Simulation summary

At the G0W0@ωB97X-D3(BJ)//ωB97X-D3(BJ) level, gaseous BH2(OiPr) (name: isopropoxyborane) (remark: not checked against measurements) shows a binding energy of occupied level 12 (counted from the highest, with levels of like energy grouped) of 20.2 eV, a binding energy of occupied level 13 (counted from the highest, with levels of like energy grouped) of 22.8 eV, a binding energy of occupied level 14 (counted from the highest, with levels of like energy grouped) of 25.2 eV and a binding energy of occupied level 15 (counted from the highest, with levels of like energy grouped) of 31.9 eV.